Computed values

CsBiO3 (space group R-3) / r2SCAN meta-GGA / field gradient Vzz (Cs) -4.52 ×10²¹ V/m² / field gradient's asymmetry (Cs) 0.00 / quadrupole coupling size (Cs) 0.375 MHz / highest NQR line (Cs) 0.080 MHz / field gradient Vzz (Bi) 2.66 ×10²¹ V/m² / field gradient's asymmetry (Bi) 0.00
LaMg2Pd2Sn2 (space group R-3m) / r2SCAN meta-GGA / field gradient Vzz (La) 1.46 ×10²¹ V/m² / field gradient's asymmetry (La) 0.00 / quadrupole coupling size (La) 7.25 MHz / highest NQR line (La) 1.55 MHz / field gradient Vzz (Mg) 0.80 ×10²¹ V/m² / field gradient's asymmetry (Mg) 0.00